First-principles data

Ta4WTi (P4/mmm)
functional: PET-MAD-S 1.6 (machine-learned potential)
modulus of rigidity (Hill average): 35.20 GPa
Hill Young's modulus E<sub>H</sub>: 97.65 GPa
single-crystal elastic constant C11: 179.0 GPa
single-crystal elastic constant C12: 134.0 GPa
single-crystal elastic constant C13: 133.2 GPa
single-crystal elastic constant C33: 150.6 GPa

tetragonal SrZrO3 (I4/mcm)
functional: DFT-LDA
computed band gap: 3.60 eV

SrCu<sub>3</sub>Si<sub>2</sub> (P6/mmm), on the lattice of SrPt3Si2
functional: HSE06 hybrid DFT
N(E) within ~0.2 eV of E<sub>F</sub>: 0.394 states/eV per atom

CsLiZnS<sub>2</sub> (I-4m2)
functional: ωB97X
computed band gap: 8.42 eV

HfPtPd<sub>2</sub> (P4/mmm)
functional: SCAN
N(E) within ~0.2 eV of E<sub>F</sub>: 0.134 states/eV per atom

RbMg<sub>4</sub>P<sub>2</sub>As (P4/mmm)
functional: PBEsol+D3(BJ)
cell volume per atom: 23.3 Å³ per atom

Zr<sub>3</sub>Pd<sub>4</sub>BiAs<sub>3</sub> (I222)
functional: PET-OMAD-S (machine-learned potential)
modulus of rigidity (Hill average): 34.50 GPa
Hill Young's modulus E<sub>H</sub>: 93.45 GPa
frequency of the highest optical mode at Γ in the computed cell: 241.5 cm^-1
mixing energy relative to Zr<sub>3</sub>Pd<sub>4</sub>As<sub>4</sub> and Zr<sub>3</sub>Pd<sub>4</sub>Bi<sub>4</sub> in the I-42m structure: 21.74 meV per atom
Poisson's ratio (Hill): 0.354
longitudinal sound velocity v<sub>l</sub> (polycrystalline): 4.326 km/s

CsH<sub>2</sub>PO<sub>3</sub>S (Cm)
functional: DFT (PBEsol)
remark: doubtful
direction-averaged hole mass m<sub>h</sub> (harmonic mean): 2.264 m₀